First-principles data

formula, system, theory, remark, result
(111) face of bare platinum, "ordered monolayer of the phosphonic acid C12H24F3O3P (R-PO(OH)2 → RPO3H* + ½ H2, R = 12,12,12-trifluorododecyl), Γ = 4.28 molecules nm⁻², 2/cell", r2SCAN+rVV10 on rev-vdW-DF2 geometries, not checked against measurements, reaction energy per molecule relative to the uncoated surface and gas-phase molecules (negative = favorable) -2.00 eV; Φ_bare 5.84 eV
"rutile TiO2, clean (110) surface", "ordered monolayer of the phosphonic acid C11H23O3P (R-PO(OH)2 → RPO3H* + H*, R = undec-10-enyl, H* on a surface anion), Γ = 5.23 molecules nm⁻², 2/cell", r2SCAN+rVV10 on rev-vdW-DF2 geometries, "not checked against measurements; sensitive to the slab's thickness; not every molecule is bonded to the surface; protons moved, so the layer isn't quite the equation's product", reaction energy per molecule relative to the uncoated surface and gas-phase molecules (negative = favorable) -2.88 eV
bare Ta(110), "ordered monolayer of the carboxylic acid C13H26O2 (R-COOH → RCOO* + ½ H2, R = dodecyl), 5.21 molecules per nm², 2 per cell", optB88-vdW on rev-vdW-DF2 geometries, "not checked against measurements; a carboxylate has bent over, and binds through its carbon too", reaction energy per molecule relative to the uncoated surface and gas-phase molecules (negative = favorable) -4.46 eV
unmodified TiN (100) surface, "ordered monolayer of the amine C10H6F17N (R-NH2 → RNH2*, R = 1H,1H,2H,2H-perfluorodecyl), Γ = 3.2 molecules nm⁻², 2/cell", r2SCAN+rVV10 on rev-vdW-DF2 geometries, not checked against measurements, reaction energy per molecule relative to the uncoated surface and gas-phase molecules (negative = favorable) -1.84 eV; Φ_bare 2.79 eV
bare ZrN(100), "ordered monolayer of the carboxylic acid C11H5F17O2 (R-COOH → RCOO* + ½ H2, R = 1H,1H,2H,2H-perfluorodecyl), 2.73 molecules per nm², 2 per cell", r2SCAN+rVV10 on rev-vdW-DF2 geometries, not checked against measurements, reaction energy per molecule relative to the uncoated surface and gas-phase molecules (negative = favorable) -3.98 eV; Φ_bare 2.29 eV
adsorbate-free α-Al2O3(0001), "ordered monolayer of the phosphonic acid C6H2F5O3P (R-PO(OH)2 → RPO3H* + H*, R = pentafluorophenyl, H* on a surface anion), Γ = 2.56 molecules nm⁻², 1/cell", BEEF-vdW on rev-vdW-DF2 geometries, "not checked against measurements; protons moved, so the layer isn't quite the equation's product; includes a rearrangement of the surface", reaction energy per molecule relative to the uncoated surface and gas-phase molecules (negative = favorable) -4.34 eV
unmodified MgO (100) surface, "ordered monolayer of the sulfonic acid C8H18O3S (R-SO3H → RSO3* + H*, R = octyl, H* on a surface anion), Γ = 3.79 molecules nm⁻², 1/cell", optB88-vdW on rev-vdW-DF2 geometries, not checked against measurements, reaction energy per molecule relative to the uncoated surface and gas-phase molecules (negative = favorable) -2.72 eV
(111) face of bare nickel, "ordered monolayer of the amine C10H6F17N (R-NH2 → RNH2*, R = 1H,1H,2H,2H-perfluorodecyl), Γ = 2.75 molecules nm⁻², 1/cell", optB88-vdW on rev-vdW-DF2 geometries, not checked against measurements, reaction energy per molecule relative to the uncoated surface and gas-phase molecules (negative = favorable) -2.19 eV
unmodified RuO2 (110) surface, "ordered monolayer of the alcohol C12H26O (R-OH → RO* + H*, R = dodecyl, H* on a surface anion), Γ = 2.55 molecules nm⁻², 1/cell", optB88-vdW on rev-vdW-DF2 geometries, "not checked against measurements; r2SCAN+rVV10's magnetism here may be an artefact; without spin, though the layer may be magnetic", reaction energy per molecule relative to the uncoated surface and gas-phase molecules (negative = favorable) -3.23 eV
(111) face of bare rhodium, "ordered monolayer of the phosphonic acid C11H25O4P (R-PO(OH)2 → RPO3H* + ½ H2, R = 11-hydroxyundecyl), Γ = 4.02 molecules nm⁻², 1/cell", optB88-vdW on rev-vdW-DF2 geometries, not checked against measurements, reaction energy per molecule relative to the uncoated surface and gas-phase molecules (negative = favorable) -2.94 eV
unmodified AlN (10-10) surface, "ordered monolayer of the thiol C12H10S (R-SH → RS* + H*, R = biphenyl-4-yl, H* on a surface anion), Γ = 2.59 molecules nm⁻², 2/cell", BEEF-vdW on rev-vdW-DF2 geometries, not checked against measurements, reaction energy per molecule relative to the uncoated surface and gas-phase molecules (negative = favorable) -3.20 eV
(100) face of bare copper, "ordered monolayer of the phosphonic acid C6H6F9O3P (R-PO(OH)2 → RPO3H* + ½ H2, R = 1H,1H,2H,2H-perfluorohexyl), Γ = 2.63 molecules nm⁻², 1/cell", BEEF-vdW on rev-vdW-DF2 geometries, not checked against measurements, reaction energy per molecule relative to the uncoated surface and gas-phase molecules (negative = favorable) -1.53 eV; Φ_bare 4.73 eV
(0001) face of bare cobalt, "ordered monolayer of the phosphonic acid C12H24F3O3P (R-PO(OH)2 → RPO3H* + ½ H2, R = 12,12,12-trifluorododecyl), Γ = 3.81 molecules nm⁻², 1/cell", r2SCAN+rVV10 on rev-vdW-DF2 geometries, not checked against measurements, reaction energy per molecule relative to the uncoated surface and gas-phase molecules (negative = favorable) -2.85 eV; Φ_bare 5.12 eV
bare monoclinic ZrO2(001) substrate, "ordered monolayer of the sulfonic acid C6H6O3S (R-SO3H → RSO3* + H*, R = phenyl, H* on a surface anion), Γ = 3.73 molecules nm⁻², 1/cell", r2SCAN+rVV10 on rev-vdW-DF2 geometries, not checked against measurements; the surface may rebuild to a lower form; includes a rearrangement of the surface, reaction energy per molecule relative to the uncoated surface and gas-phase molecules (negative = favorable) -3.11 eV
"bare tetragonal SrTiO3(001), TiO2-ended", "ordered monolayer of the amine C8H19N (R-NH2 → RNH2*, R = octyl), Γ = 4.95 molecules nm⁻², 3/cell", BEEF-vdW on rev-vdW-DF2 geometries, not checked against measurements, reaction energy per molecule relative to the uncoated surface and gas-phase molecules (negative = favorable) -1.24 eV
(111) face of bare aluminum, "ordered monolayer of the phosphonic acid C6H2F5O3P (R-PO(OH)2 → RPO3H* + ½ H2, R = pentafluorophenyl), Γ = 4.15 molecules nm⁻², 2/cell", r2SCAN+rVV10 on rev-vdW-DF2 geometries, not checked against measurements; a thicker slab binds a little more weakly, reaction energy per molecule relative to the uncoated surface and gas-phase molecules (negative = favorable) -2.89 eV
"hydroxylated rutile SnO2(110), with 4.7 terminal OH and 4.7 bridging OH per nm²", "ordered monolayer of the aminosilane C8H21NSi (O-H* + R-SiMe2(NMe2) → O-SiMe2R* + HNMe2, R = butyl), Γ = 3.11 molecules nm⁻², 2/cell", BEEF-vdW on rev-vdW-DF2 geometries, not checked against measurements; sensitive to the slab's thickness, reaction energy per molecule relative to the uncoated surface and gas-phase molecules (negative = favorable) -0.28 eV
adsorbate-free hexagonal-phase La2O3(0001), "ordered monolayer of the thiol C10H5F17S (R-SH → RS* + H*, R = 1H,1H,2H,2H-perfluorodecyl, H* on a surface anion), Γ = 2.99 molecules nm⁻², 2/cell", rev-vdW-DF2, not checked against measurements; includes a rearrangement of the surface, reaction energy per molecule relative to the uncoated surface and gas-phase molecules (negative = favorable) -1.68 eV; reaction energy per unit area relative to the uncoated surface and gas-phase molecules (negative = favorable) -5.0 eV/nm²
bare Ir(111), "ordered monolayer of the carboxylic acid C11H5F17O2 (R-COOH → RCOO* + ½ H2, R = 1H,1H,2H,2H-perfluorodecyl), 2.62 molecules per nm², 1 per cell", rev-vdW-DF2, not checked against measurements; a thicker slab probably binds a little more strongly, reaction energy per molecule relative to the uncoated surface and gas-phase molecules (negative = favorable) -1.38 eV; reaction energy per unit area relative to the uncoated surface and gas-phase molecules (negative = favorable) -3.6 eV/nm²
unmodified NiAl (110) surface, "ordered monolayer of the thiol C2H6S (R-SH → RS* + ½ H2, R = ethyl), Γ = 4.33 molecules nm⁻², 1/cell", rev-vdW-DF2, not checked against measurements, reaction energy per molecule relative to the uncoated surface and gas-phase molecules (negative = favorable) -1.23 eV; reaction energy per unit area relative to the uncoated surface and gas-phase molecules (negative = favorable) -5.3 eV/nm²; Φ_bare 4.90 eV
(111) face of bare palladium, "ordered monolayer of the carboxylic acid C9H18O2 (R-COOH → RCOO* + ½ H2, R = octyl), Γ = 3.81 molecules nm⁻², 1/cell", BEEF-vdW on rev-vdW-DF2 geometries, not checked against measurements; r2SCAN+rVV10's magnetism here may be an artefact, reaction energy per molecule relative to the uncoated surface and gas-phase molecules (negative = favorable) -0.50 eV; Φ_bare 5.47 eV
(111) face of bare gold, "ordered monolayer of the phosphonic acid C10H6F17O3P (R-PO(OH)2 → RPO3* + H2, R = 1H,1H,2H,2H-perfluorodecyl), Γ = 2.75 molecules nm⁻², 1/cell", optB88-vdW on rev-vdW-DF2 geometries, not checked against measurements; without the herringbone reconstruction, reaction energy per molecule relative to the uncoated surface and gas-phase molecules (negative = favorable) -0.01 eV
bare GaN(10-10), "ordered monolayer of the carboxylic acid C12H25NO2 (R-COOH → RCOO* + H*, R = 11-aminoundecyl, H* on a surface anion), 3.04 molecules per nm², 1 per cell", BEEF-vdW on rev-vdW-DF2 geometries, not checked against measurements, reaction energy per molecule relative to the uncoated surface and gas-phase molecules (negative = favorable) -3.93 eV
"tetragonal W2N of β-Mo2N type, bare (001) surface", "ordered monolayer of the amine C18H39N (R-NH2 → RNH2*, R = octadecyl), Γ = 5.46 molecules nm⁻², 1/cell", r2SCAN+rVV10 on rev-vdW-DF2 geometries, "not checked against measurements; the uncoated surface has a lower, rebuilt form", reaction energy per molecule relative to the uncoated surface and gas-phase molecules (negative = favorable) -2.80 eV